According to r2SCAN, the complex formed by a Ca-on-Ga substitution and a vacant Ga site (Ca_{Ga}–Va_{Ga}) in wurtzite GaN (P6_3mc) (most stable configuration on the diffusion path) (remark: the pair may not be bound; a rival form or path lies close; an unsure charge correction; not checked against measurements) has a relaxation volume in charge state -4 with the Fermi level at the valence band maximum of 16.2 Å3 and a relaxation volume for q = -4, EF at the CBM of -6.6 Å3.

According to PBEsol, interstitial Si in wurtzite AlN (P63mc) (in the lowest form on its migration path) (remark: a rival form or path lies close; not checked against measurements) has a relaxation volume in charge state 0 of 21.8 Å3.

At the DD-r2SCAN level, manganese at the yttrium position in C-type yttria (ground-state configuration in each charge state) (remark: not checked against measurements) shows a relaxation volume in charge state 0 of -11.3 Å3.

At the HSE06 level, a Hf interstitial defect (Hf_{i}) in Si-I (ground-state configuration in each charge state) (remark: the spin is unsure) shows a relaxation volume in charge state 0 of 11.3 Å3, a slope of the defect formation energy versus biaxial strain in the (001) plane (tensile positive) for charge state 0 of -87 meV/%, a strain derivative of the defect formation energy for uniaxial stress along [110] (tensile strain positive), charge state 0, minimum over defect orientations of -42 meV/% and a strain derivative of the defect formation energy for uniaxial stress along [110] (tensile strain positive), charge state 0, maximum over defect orientations of -39 meV/%.

At the HSE06 level, interstitial P in zinc-blende GaAs (F-43m) (in the lowest form on its migration path) (remark: the same calculation in r2SCAN missed its lab check) shows a relaxation volume in charge state -1 with the Fermi level at the valence band maximum of 23.9 Å3 and a relaxation volume for q = -1, EF at the CBM of 5.2 Å3.

According to r2SCAN, a P interstitial defect (P_{i}) in TiSi2 (Fddd) (a shortest, b intermediate, c longest) (remark: a host atom left its site as it relaxed) has a defect relaxation volume (192-site supercell) of 16.6 Å3, a nearest defect atom–Si distance of 2.20 Å and a Bader charge of the P defect atom of -1.45 e.

According to HSEsol, Ge on Hf's site in HfSiO4 (I41/amd) (in its lowest form at each charge) (remark: not checked against measurements) has a relaxation volume in charge state -2 with the Fermi level at the valence band maximum of 10.9 Å3, a relaxation volume for q = -2, EF at the CBM of 3.7 Å3, a gradient of formation energy against tensile biaxial strain, (001) plane, charge -2, p-type limit (EF at VBM) of -203 meV/% and a first derivative of the defect formation energy with respect to tensile strain, [100] uniaxial stress, q = -2, Fermi level pinned at the top of the valence band of -96 meV/%.

At the r2SCAN level, the complex formed by substitutional Zn and a single vacancy (Zn_{W}–Va_{W}) in bcc W (most stable configuration on the diffusion path) (remark: the same calculation in PBEsol missed its lab check) shows a V_rel of -7.1 Å3.

At the r2SCAN level, Pt on Zr's site in monoclinic ZrO2 (P21/c) (in its lowest form at each charge) (remark: not checked against measurements) shows a relaxation volume in charge state +1 with the Fermi level at the valence band maximum of 0.2 Å3 and a relaxation volume for q = +1, EF at the CBM of 0.3 Å3.

At the r2SCAN level, off-center N on the Cu site in Cu2Al3 (P-3m1) shows a defect relaxation volume (180-site supercell) of -1.8 Å3, a nearest defect atom–Al distance of 1.85 Å, a N defect-atom offset from the site center, Δr of 1.36 Å and a Bader charge of the N defect atom of -2.57 e.

At the r2SCAN level, C on As's site next to interstitial H in zinc-blende AlAs (F-43m) (in its lowest form at each charge) (remark: not checked against measurements) shows a relaxation volume in charge state -2 with the Fermi level at the valence band maximum of -24.6 Å3, a relaxation volume for q = -2, EF at the CBM of -18.3 Å3, a biaxial strain coefficient of the defect formation energy ((001) plane, tensile positive), lowest value over all orientations, charge state -2, Fermi energy at the valence-band edge of 111 meV/%, a max. slope of formation energy vs. (001) biaxial tensile strain across orientational variants of the defect, q = -2, EF = VBM of 128 meV/%, a strain derivative of the defect formation energy for uniaxial stress along [110] (tensile strain positive), charge state -2, EF at the VBM, minimum over defect orientations of 49 meV/% and a max ∂E_form/∂ε for [110] uniaxial stress, tension positive, maximum taken over orientations, charge state q = -2, εF = VBM of 63 meV/%.

At the r2SCAN level, a H interstitial defect (H_{i}) in MoN (Pnma) (H at its preferred site, with 3 Mo and 4 N in its coordination shell) (remark: rough, from a coarse k-mesh) shows a V_rel of 2.8 Å3.

According to RPBE, substitutional Au (Au_{Rh}) in Rh (Fm-3m) (remark: the same calculation in PBEsol missed its lab check) has a V_rel of 3.9 Å3, a rate of change of formation energy with (111) in-plane biaxial tensile strain of -86 meV/% and a ∂E_form/∂ε for [100] uniaxial loading with free lateral relaxation, tensile strain positive of -23 meV/%.

At the r2SCAN level, an Ir-on-Si substitution (Ir_{Si}) in 4H-SiC (ground-state configuration in each charge state) (remark: not checked against measurements) shows a relaxation volume in charge state -1 with the Fermi level at the valence band maximum of 6.9 Å3, a relaxation volume for q = -1, EF at the CBM of 6.6 Å3, a gradient of formation energy against tensile biaxial strain, (001) plane, charge -1, p-type limit (EF at VBM) of -114 meV/%, a strain derivative of the defect formation energy for uniaxial stress along [100] (tensile strain positive), charge state -1, EF at the VBM, minimum over defect orientations of -62 meV/% and a max ∂E_form/∂ε for [100] uniaxial stress, tension positive, maximum taken over orientations, charge state q = -1, εF = VBM of -38 meV/%.

At the PBEsol level, interstitial B in Au (Fm-3m) (in the lowest form on its migration path) (remark: this method missed its lab check) shows a V_rel of 9.6 Å3.

At the r2SCAN level, an O interstitial defect (O_{i}) in beta-Si3N4 (most stable configuration on the diffusion path) (remark: not checked against measurements) shows a relaxation volume in charge state 0 of 2.6 Å3.

At the HSE06 level, an As-on-O substitution (As_{O}) in baddeleyite-type HfO2 (ground-state configuration in each charge state) (remark: not checked against measurements) shows a relaxation volume in charge state +1 with the Fermi level at the valence band maximum of 9.0 Å3, a relaxation volume for q = +1, EF at the CBM of 9.1 Å3, a gradient of formation energy against tensile biaxial strain, (001) plane, charge +1, p-type limit (EF at VBM) of -302 meV/% and a first derivative of the defect formation energy with respect to tensile strain, [100] uniaxial stress, q = +1, Fermi level pinned at the top of the valence band of -61 meV/%.

According to DD-r2SCAN, a F-on-O substitution (F_{O}) in hexagonal La2O3 (ground-state configuration in each charge state) (remark: not checked against measurements) has a relaxation volume in charge state +1 with the Fermi level at the valence band maximum of 2.3 Å3, a relaxation volume for q = +1, EF at the CBM of 2.8 Å3, a gradient of formation energy against tensile biaxial strain, (001) plane, charge +1, p-type limit (EF at VBM) of -32 meV/% and a first derivative of the defect formation energy with respect to tensile strain, [100] uniaxial stress, q = +1, Fermi level pinned at the top of the valence band of -6 meV/%.

According to r2SCAN, interstitial O next to interstitial O in α-Al2O3 (R-3c) (in its lowest form at each charge) (remark: not checked against measurements) has a relaxation volume in charge state 0 of 25.2 Å3, a slope of the defect formation energy versus biaxial strain in the (001) plane (tensile positive) for charge state 0 of -321 meV/%, a strain derivative of the defect formation energy for uniaxial stress along [100] (tensile strain positive), charge state 0, minimum over defect orientations of -125 meV/% and a strain derivative of the defect formation energy for uniaxial stress along [100] (tensile strain positive), charge state 0, maximum over defect orientations of -108 meV/%.

At the r2SCAN level, the complex formed by an Al-on-Zn substitution and a vacant In site (Al_{Zn}–Va_{In}) in InGaZnO4 (P2/m) (ordered cation arrangement, most stable geometry at each charge q) (remark: not checked against measurements) shows a relaxation volume in charge state -2 with the Fermi level at the valence band maximum of -5.5 Å3, a relaxation volume for q = -2, EF at the CBM of -11.8 Å3, a gradient of formation energy against tensile biaxial strain, (001) plane, charge -2, p-type limit (EF at VBM) of 54 meV/% and a first derivative of the defect formation energy with respect to tensile strain, [100] uniaxial stress, q = -2, Fermi level pinned at the top of the valence band of 38 meV/%.

According to DD-r2SCAN, a P-on-In antisite (P_{In}) in zinc-blende InP (ground-state configuration in each charge state) has a relaxation volume in charge state +1 with the Fermi level at the valence band maximum of -9.6 Å3, a relaxation volume for q = +1, EF at the CBM of 4.4 Å3, a gradient of formation energy against tensile biaxial strain, (001) plane, charge +1, p-type limit (EF at VBM) of 39 meV/%, a strain derivative of the defect formation energy for uniaxial stress along [110] (tensile strain positive), charge state +1, EF at the VBM, minimum over defect orientations of -9 meV/% and a max ∂E_form/∂ε for [110] uniaxial stress, tension positive, maximum taken over orientations, charge state q = +1, εF = VBM of 47 meV/%.

At the HSE06 level, Cu on Zn's site next to interstitial Li in wurtzite ZnO (P63mc) (in its lowest form at each charge) (remark: not checked against measurements) shows a relaxation volume in charge state +1 with the Fermi level at the valence band maximum of 5.6 Å3, a relaxation volume for q = +1, EF at the CBM of 8.2 Å3, a gradient of formation energy against tensile biaxial strain, (001) plane, charge +1, p-type limit (EF at VBM) of -56 meV/%, a strain derivative of the defect formation energy for uniaxial stress along [100] (tensile strain positive), charge state +1, EF at the VBM, minimum over defect orientations of -36 meV/% and a max ∂E_form/∂ε for [100] uniaxial stress, tension positive, maximum taken over orientations, charge state q = +1, εF = VBM of -2 meV/%.

According to DD-r2SCAN, Si on Hf's site next to interstitial H in HfZrO4 (Pc) (an ordered alloy, in its lowest form at each charge) (remark: not checked against measurements) has a relaxation volume in charge state +1 with the Fermi level at the valence band maximum of -1.6 Å3, a relaxation volume for q = +1, EF at the CBM of 0.5 Å3, a gradient of formation energy against tensile biaxial strain, (001) plane, charge +1, p-type limit (EF at VBM) of 11 meV/% and a first derivative of the defect formation energy with respect to tensile strain, [100] uniaxial stress, q = +1, Fermi level pinned at the top of the valence band of -107 meV/%.

At the PBEsol level, the complex formed by substitutional Ga and a single vacancy (Ga_{Mo}–Va_{Mo}) in body-centered cubic Mo (most stable configuration on the diffusion path) (remark: this method missed its lab check) shows a V_rel of -7.0 Å3.

At the RPBE level, a Cd-on-Al substitution (Cd_{Al}) in theta-CuAl2 (remark: not checked against measurements) shows a V_rel of 6.8 Å3, a rate of change of formation energy with (001) in-plane biaxial tensile strain of -70 meV/% and a ∂E_form/∂ε for [100] uniaxial loading with free lateral relaxation, tensile strain positive of -22 meV/%.

According to HSEsol, a Li-on-Ga substitution (Li_{Ga}) in beta-Ga2O3 (C2/m) (ground-state configuration in each charge state) (remark: not checked against measurements) has a relaxation volume in charge state 0 of 2.5 Å3.

According to HSE06, an Au-on-Mg substitution (Au_{Mg}) in B1 MgO (ground-state configuration in each charge state) (remark: the spin is unsure; not checked against measurements) has a relaxation volume in charge state +1 with the Fermi level at the valence band maximum of 7.4 Å3 and a relaxation volume for q = +1, EF at the CBM of 17.8 Å3.

According to RPBE, a Re-on-Ta substitution (Re_{Ta}) in θ-TaN (remark: not checked against measurements) has a V_rel of -2.3 Å3, a rate of change of formation energy with (001) in-plane biaxial tensile strain of 56 meV/% and a ∂E_form/∂ε for [100] uniaxial loading with free lateral relaxation, tensile strain positive of 20 meV/%.

At the DD-r2SCAN level, the complex formed by an As-on-Ge substitution and a vacant Ge site (As_{Ge}–Va_{Ge}) in rutile GeO2 (P4_2/mnm) (ground-state configuration in each charge state) (remark: not checked against measurements) shows a relaxation volume in charge state -3 with the Fermi level at the valence band maximum of 5.7 Å3, a relaxation volume for q = -3, EF at the CBM of -19.4 Å3, a gradient of formation energy against tensile biaxial strain, (001) plane, charge -3, p-type limit (EF at VBM) of -199 meV/% and a first derivative of the defect formation energy with respect to tensile strain, [100] uniaxial stress, q = -3, Fermi level pinned at the top of the valence band of -52 meV/%.

According to r2SCAN, a Mo-on-Si antisite (Mo_{Si}) in MoSi2 (I4/mmm) (remark: it's magnetic in only some functionals) has a defect relaxation volume (225-site supercell) of 7.2 Å3, a nearest defect atom–Mo distance of 2.56 Å, a Mo defect-atom offset from the site center, Δr of 0.07 Å, a Bader charge of the Mo defect atom of 0.44 e and a Mo defect site moment along the supercell's total magnetic moment of 0.77 Bohr magnetons.

At the r2SCAN level, interstitial O in Ru2Al3 (I4/mmm) shows a defect relaxation volume (245-site supercell) of 10.2 Å3, a nearest defect atom–Al distance of 1.73 Å and a Bader charge of the O defect atom of -1.74 e.

At the r2SCAN level, F migration by the interstitial mechanism in Al3Sc (Pm-3m) (at the highest saddle for diffusion in three dimensions, F next to 3 Al and 2 Sc) (remark: rough, from a coarse k-mesh) shows a V_rel of 13.6 Å3.